Simulation summary

At the r2SCAN + SOC level, Zn₂TeS (Cm, no. 8) shows an intrinsic electrical conductivity in the most conductive direction divided by the relaxation time at 900 K of 0.00054 ×10¹⁸ per Ω m s, an undoped electrical conductivity over relaxation time along the second principal axis at 900 K of 0.00031 ×10¹⁸ per Ω m s and an undoped σ/τ along the least conducting axis at 900 K of 0.00028 ×10¹⁸ per Ω m s. At the r2SCAN+U level, Cr₂VO₅ (I4₁/amd, no. 141) (temperature: 300 K) shows a median heat-carrier speed in the most thermally conductive direction of 3.3 km s⁻¹ and a median phonon scattering time for heat-carrying modes in the direction of best heat conduction of 7.7 ps. According to HSE06, electrons in TbCu4In (F-43m) has a S (900 K, doping 1e+18 cm⁻³) of 24 uV/K, a S (900 K, doping 1e+19 cm⁻³) of 18 uV/K and a S (900 K, doping 1e+20 cm⁻³) of -32 uV/K. At the HSE06 + SOC level, rock-salt tin(II) sulfide (Fm3̄m, no. 225) shows an intrinsic carrier density at 300 K of 1.3e+18 cm^-3, an intrinsic carrier density at 600 K of 1.2e+19 cm^-3 and an intrinsic carrier density at 900 K of 3.1e+19 cm^-3. According to r2SCAN+U, CaFe2Sb2(PO4)6 (R-3) has a specific heat at constant volume at 298 K of 0.585 J g⁻¹ K⁻¹. At the r2SCAN level, CuGeAsSe (R3m, no. 160) shows an average frequency weighted by the Cu partial VDOS of 137 cm⁻¹, an average frequency weighted by the Ge partial VDOS of 179 cm⁻¹, an average frequency weighted by the As partial VDOS of 171 cm⁻¹ and an average frequency weighted by the Se partial VDOS of 165 cm⁻¹. According to HSE06 + SOC, electron carriers in BaSrMgP₂ (Cmc2₁, no. 36) has a (S²σ/τ)_max at T = 300 K subject to abs(S) ≥ 100 μV/K of 3.5 ×10¹⁰ W/(m K² s), a (S²σ/τ)_max at T = 600 K subject to abs(S) ≥ 100 μV/K of 9.7 ×10¹⁰ W/(m K² s) and a (S²σ/τ)_max at T = 900 K subject to abs(S) ≥ 100 μV/K of 22 ×10¹⁰ W/(m K² s). At the HSE06 level, La₂ZrSe₅ (Pnma, no. 62) shows a high-frequency dielectric constant of 9.15, an index of refraction (n) of 3.03, a birefringence of 0.127, a below-gap reflectance of 0.253 and an electronic polarizability α_e of 34.6 Å³ per formula unit. At the r2SCAN level, L10 MnGa (P4/mmm, no. 123) (temperature: 300 K) shows a wavenumber below which vibrational modes carry 50% of the heat current of 132 cm⁻¹ and a wavenumber below which vibrational modes carry 90% of the heat current of 192 cm⁻¹. According to r2SCAN, AgCd₂GaO₄ (I4̄2m, no. 121) (temperature: 300 K) has a wavenumber below which vibrational modes carry 50% of the heat current of 64 cm⁻¹ and a wavenumber below which vibrational modes carry 90% of the heat current of 215 cm⁻¹. At the r2SCAN level, CdZnSeS (P3m1, no. 156) shows a powder d_eff of 11.1 pm/V, a maximum second-order NLO coefficient d for co-polarized fundamental and SH waves of 20.4 pm/V and a Miller coefficient of 0.096 pm/V. According to HSE06 + SOC, electron carriers in silver thioarsenate (Pmn2₁, no. 31) has a maximum power factor per unit relaxation time (PF/τ) at 300 K of 1.8 ×10¹⁰ W/(m K² s), a maximum power factor per unit relaxation time (PF/τ) at 600 K of 4.8 ×10¹⁰ W/(m K² s) and a maximum power factor per unit relaxation time (PF/τ) at 900 K of 9.1 ×10¹⁰ W/(m K² s). At the HSE06 + SOC level, holes in stannite copper zinc silicon sulfide shows a S (900 K, doping 1e+18 cm⁻³) of 758 uV/K, a S (900 K, doping 1e+19 cm⁻³) of 560 uV/K, a S (900 K, doping 1e+20 cm⁻³) of 366 uV/K and a S (900 K, doping 1e+21 cm⁻³) of 193 uV/K. At the r2SCAN+U level, Sr₆YFe(BO₃)₆ (R3̄, no. 148) shows an rms thermal displacement of Sr atoms parallel to c at 298 K of 0.083 Å, an rms thermal displacement of Sr atoms normal to the c axis at 298 K of 0.085 Å, an rms thermal displacement of Y atoms parallel to c at 298 K of 0.068 Å, an rms thermal displacement of Y atoms normal to the c axis at 298 K of 0.075 Å, an rms thermal displacement of Fe atoms parallel to c at 298 K of 0.067 Å and an rms thermal displacement of Fe atoms normal to the c axis at 298 K of 0.071 Å. According to r2SCAN, Pd₂PtAg (Cmmm, no. 65) has a phonon energy at which the cumulative resistivity at 77 K reaches 50% of its total of 12 meV. According to r2SCAN, KEuSiS₄ (P2₁, no. 4) has a mean force-constant self-term for K of 20 N/m, a mean force-constant self-term for Eu of 104 N/m, a mean force-constant self-term for Si of 295 N/m and a mean force-constant self-term for S of 127 N/m.